Simulation summary

an isolated Zn⁰–Hg⁰ atom pair (lowest-lying state found, taken as positive with the positive pole at Hg) was studied in scalar-relativistic r²SCAN, where its dipole moment at a separation of 2.4 Å equals 0.27 D, its dipole moment at a separation of 2.6 Å equals 0.20 D and its dipole moment at a separation of 2.8 Å equals 0.13 D.